First-principles data

La2Fe2O3S2 [I4/mmm] was studied in r²SCAN, where its net moment equals 0.89 μB per atom. At2 Cl1 [C2] (on the lattice of At2Br) was studied in HSE06+D3(BJ), where its computed band gap equals 1.19 eV. Within PET-OMat-S (machine-learned potential), Li2O [Fm-3m] is found to have a mean lattice thermal conductivity at 300 K of 20.06 W/(m K) and a mean lattice thermal conductivity at 300 K with a single isotope of each element of 20.76 W/(m K). Within GGA-PBEsol, Ti7AlN2 [Fm-3m] is found to have a bulk modulus of 174 GPa. Ga5P4Sb [R3m] was studied in DFT-LDA, where its volume equals 21.2 Å³ per atom. ordered Ga$_{0.5}$Al$_{0.5}$N [R3m] was studied in HSE12s, where its volume equals 10.8 Å³ per atom. As1 Bi3 F4 O4 [P1] was studied in HSE06+D3(BJ) (remark: doubtful), where its hole mass (harmonic mean over directions) equals 1.203 m_e. Ag1 In3 P2 Te2 [P$\bar{4}$m2] was studied in r²SCAN, where its computed band gap equals 0.31 eV.